First-principles data

Cu$_{2}$PSe$_{4}$F in C222$_{1}$ by r2SCAN+rVV10 -> atomic volume 21.8 A^3/atom
sp-beryllium phosphorus nitride by HSEsol -> ΔE$_{f}$ -0.72 eV atom⁻¹
CaLaMnC$_{2}$ in Pnma by r²SCAN -> mass density 4.92 g/cm3, formation energy ΔE$_{cp}$ relative to the most competing phases 109 meV per atom, cohesion energy 5.04 eV atom⁻¹, density of states at the Fermi level 0.30 per eV per atom
Cu2MoTe5 in P1 by r2SCAN+rVV10 -> mass density 6.74 g/cm3, formation energy ΔE$_{cp}$ relative to the most competing phases 86 meV per atom, cohesion energy 3.41 eV atom⁻¹, density of states at the Fermi level 0.26 per eV per atom
Li$_{3}$SbS$_{4}$ (lithium thioantimonate) in Pmn2$_{1}$ by r2SCANh -> hydrolysis energy (forming H$_{2}$S) 0.00 eV per H₂O
Mg3MoN4 in C2/m by HSE06 -> computed band gap E$_{g}$ 2.92 eV
AgGaO2 in I-42d by r2SCANh -> ΔE$_{f}$ -1.36 eV atom⁻¹
SrY$_{2}$NiO$_{5}$ in Pbcm by r2SCAN+U -> atomic volume 14.1 A^3/atom
Ca3SiSe5 in R-3m by r²SCAN -> atomic volume 27.3 A^3/atom
TiMnRuAl in F-43m, j: 0.7, double counting: fixed, bands: pbesol, kelvin: 600 by PBEsol+DMFT at 600 K with J = 0.7 eV and a fixed double counting -> DMFT magnetic-ion character of the band-edge states (lesser of the two edge values, 0 if there is no gap or a broad band defines it) 0.00 %
Mn$_{3}$VTe$_{4}$ in P6$_{3}$/mmc by HSE06 -> computed band gap E$_{g}$ 1.61 eV
ScIrTe in F-43m by r²SCAN -> ΔE$_{f}$ -1.02 eV atom⁻¹